- Bi2TaNbO8 (Pm), -1.5% uniaxial strain along [100]: PBEsol calculated smallest direct gap 2.485 eV
- monoclinic ZrPt3Si3Ge (Pm), +1% biaxial strain in the (001) plane: PBE density of states within about 0.2 eV of the Fermi level 0.417 states/eV per atom